Simulation summary

crystal  symmetry  system  theory  result
CaCl6Cs2Mg  P4/mmm  -  r2SCAN+rVV10  density 3.19 g/cm³; energy above competing phases 16 meV/atom; cohesive energy 3.85 eV/atom
NiZr3(010) surface  Cmcm  spin-unpolarized  r2SCAN meta-GGA  surface energy 1.6 J/m2
PSeTh  P4/nmm  -  r2SCAN+rVV10  shear modulus 47 GPa; Young's modulus 121 GPa
layer of silicon 35 nm thick, doped with 4×10²⁰ cm⁻³ phosphorus on a substrate with 4×10¹⁸ cm⁻³ boron and annealed at 1175 °C for 0.001 s  -  -  r2SCAN solubility by mass action in a pair-diffusion simulation  active dopant at the surface 26.0 10¹⁹ cm⁻³
LaLiSbSn  P4/nmm  -  r2SCAN+rVV10  volume 27 Å³/atom
Ge3SSb2Ti3  P21/m  -  r2SCAN meta-GGA  density 6.57 g/cm³; energy above competing phases 74 meV/atom; cohesive energy 4.34 eV/atom; states at Fermi level 0.35 per eV per atom
LaZrRe4  P-3m1  -  DFT (PBE)  volume 19 Å³/atom
BiO5PPb  P-1  -  r2SCAN meta-GGA  energy of formation -1.9 eV/atom
BaAuAs  Cmcm  -  r2SCAN+rVV10  net moment 0.0 μB/atom
SrHF  P4/nmm  -  r2SCAN meta-GGA  depth of the self-trapped hole's level 3.54 eV; hole self-trapping energy 0.54 eV
CeTh3(110) surface  Pm-3m  -  DFT (PBE)  surface energy 1.5 J/m2
CeHfN2  R-3m  -  HSE06 hybrid DFT  theoretical band gap 0.0 eV
dimer configuration with oxygen bridging F–Si on the left and Si(NH)–OCH3 on the right  -  -  VASP (PBE, initial state)  N 1s shift -0.56 eV; Si 2p shift of the right atom 0.60 eV
Co3FeNi2  Pmm2  -  DFT (PBE)  density 8.79 g/cm³; energy above competing phases 36 meV/atom; cohesive energy 4.93 eV/atom; states at Fermi level 1.02 per eV per atom
GaPO4 cancrinite framework at a temperature of 315 K and a pressure of 8 bar  -  pure CF4  VASP (PBE-TS)  heat of adsorption 42.7 kJ/mol; barrier through the crystal 0.201 RT
HoIn2Ni  Cmcm  -  r2SCAN meta-GGA  density 9.26 g/cm³; energy above competing phases -19 meV/atom; states at Fermi level 0.40 per eV per atom